Simulation summary

At the r2SCAN level, rhombohedral Ca2Y7Pd6 (R3) shows a volumetric mass density of 6.02 g/cm3, a decomposition energy (negative if stable) of 36 meV/atom, a cohesive energy (E_coh) of 4.54 eV/atom and a N(E_F) of 0.92 per eV per atom. At the r2SCAN level, hexagonal LiAlC (P63mc) (spin polarization neglected) shows a volumetric mass density of 2.60 g/cm3 and a cohesive energy (E_coh) of 4.33 eV/atom. At the HSE06 level, tetragonal CaLaAlGeN4 (I-4) shows a calculated VBM–CBM gap of 4.1 eV. At the r2SCAN level, tetragonal Ni2Pd4Cu3In3 (I4/mmm) shows a heat of formation of -0.3 eV/atom. At the r2SCAN level, tetragonal Ta49Ni11Si12 (P422) shows a volume per atom of 16 Å^3/atom. According to r2SCAN, Tc3C2 (P-6m2) has a heat of formation of 0.0 eV/atom. According to HSE06, monoclinic SrCaAgIO6 (P21) has a calculated minimum direct band gap of 2.85 eV, a calculated band gap with SOC of 2.83 eV, a volumetric mass density of 5.45 g/cm3 and a decomposition energy (negative if stable) of 0 meV/atom. According to HSE06, rhombohedral Ca3Pb4Se7 (R3) has a calculated VBM–CBM gap of 2.1 eV.